According to DD-PBE0 on HSE06 geometries, Hf on Ge's site next to interstitial H in α-quartz GeO2 (space group P3121) (charge 0, spin 1/2, about C1 symmetry, nucleus: Ge with 4 O at 1.76 to 2.18 Å, with the most spin) (remark: this charge is never the stable one) has a quadrupole coupling eQVzz/h of ⁷³Ge of 26.4 MHz and a net spin on the atom (in its Voronoi cell) of 0.442 electrons.